Simulation summary

Task: estimate the r2SCAN+rVV10 result for the reaction Hf(MeCp)2Me2 → Hf(MeCp)Me2* + MeCp* (Hf(MeCp)2Me2 = dimethylbis(methylcyclopentadienyl)hafnium) on Cu(111) (clean surface) (lateral cell area: 1.48 nm²) (remark: the saddle may be that of another motion).
Answer: partial charge of the reacting Cu atom at the transition state from Bader analysis 0.09 e and partial charge of the reacting Hf atom at the transition state from Bader analysis 2.18 e